DFT results

According to LAK, monoclinic GeTe3Tl (P2_1/m) (remark: doubtful: the cell's symmetry or starting geometry may have kept it from a lower structure) has a density of states within about 0.2 eV of the Fermi level of 0.306 states/eV per atom.
According to HSE06+D3(BJ), C26H16O2 (P21/c) (remark: doubtful: the cell isn't fully relaxed) has a theoretical band gap of 2.6 eV.